DFT results

We ran r²SCAN on ZnMg4Y (space group Pmma) and found that its electrons outside the atoms per formula unit is 0.33.
We ran r²SCAN on Ba3Zn2Sn2 (space group C2/m) and found that its wavelength (dip in reflectance) is 450 nm and its reflectance (dip in reflectance) is 40 %.
When Sr3Ir4Ga2 (space group C2/m) is calculated with r²SCAN, the elastic constant (C44) is 40.1 GPa, the elastic constant (C55) is 33.5 GPa, the elastic constant (C66) is 25.3 GPa, the elastic constant (C15) is -12.7 GPa, the elastic constant (C25) is 13.6 GPa and the elastic constant (C35) is 24.2 GPa.
When Zn3PuAs3 (space group R-3) is calculated with r²SCAN, the hole mass (in the ab plane) is 0.20 m_e and the hole mass (along c) is 0.46 m_e.
When TiCs2I4F2 (space group C2/m) is calculated with r²SCAN+rVV10, the volume is 35.6 Å³/atom.
When Sc4Ni2PtAu (space group R-3m) is calculated with r²SCAN, the computed band gap is 0.00 eV.
We ran r²SCAN on InZrHfC (space group P-3m1) and found that its mean interband ε2 from 800 to 2500 nm is 21.
When FrLiPo (space group P4/nmm) is calculated with r²SCAN shifted to the HSE06 gap + SOC, the refractive index at long wavelengths is 2.41, the electronic permittivity is 5.80, the refractive index at 589 nm is 2.68, the birefringence at long wavelengths is 0.029, the birefringence at 589 nm is 0.040 and the onset of direct absorption at 1 per μm is 1.43 eV.
When Rb2Ca2UO6 (space group C2/m) is calculated with r²SCAN, the volume is 18.4 Å³/atom.
When Sb-121 Moessbauer spectrometry of Rh4Ge3Sb (space group Pm) is calculated with r²SCAN, the isomer shift against InSb (Sb) is 1.51 mm/s, the quadrupole coupling (Sb) is 6.00 mm/s, the field gradient Vzz (Sb) is -13.7 ×10²¹ V/m² and the field gradient's asymmetry (Sb) is 0.07.
We ran r²SCAN on Mg2RhIrSn4 (space group Amm2) and found that its elastic constant (C44) is 33.4 GPa, its elastic constant (C55) is 40.6 GPa and its elastic constant (C66) is 75.9 GPa.
When CoMnAlO4 (space group P4122) is calculated with r²SCAN+U, the energy above hull is 16 meV/atom and the density is 4.80 g/cm³.